{"compound": "CuIrS2", "space_group": "R-3m", "method": "GGA-PBEsol", "average volume per atom [Å³ per atom]": 18.1}
{"compound": "MgZr3Pt2PdAl2", "space_group": "Amm2", "method": "DFT-LDA", "remark": "doubtful: it includes the strain energy of another functional's geometry", "heat of formation [eV per atom]": -0.88}
{"compound": "YGa4AlN6", "space_group": "P3m1", "method": "r2SCANh", "computed direct band gap [eV]": 2.994}
{"compound": "RhCu2Ga", "space_group": "P4/mmm", "method": "r2SCAN+SOC", "average volume per atom [Å³ per atom]": 12.7}